Formula	System	Theory	Remark	Core-level C 1s binding-energy shift (relative to C bonded to 3 H and Ga in gaseous GaMe3) [eV]	Initial-state part of the C 1s shift (relative to C bonded to 3 H and Ga in gaseous GaMe3) [eV]	Final-state (screening) part of the C 1s shift (relative to C bonded to 3 H and Ga in gaseous GaMe3) [eV]
hydroxyl-covered (0001) face of alpha-Al2O3 bearing 15.3 bridged OH groups per square nanometre	C atom (in C2H6Ga; bonded to 3 H and Ga; one of 2 alike) of the adsorbed product of the step O-H* + GaMe3 → O-GaMe2* + CH4, coverage = 0.73/nm2	r2SCAN ΔSCF on r2SCAN+rVV10 geometries	not checked against measurements; the product may have lower forms	-1.36	-0.46	-0.90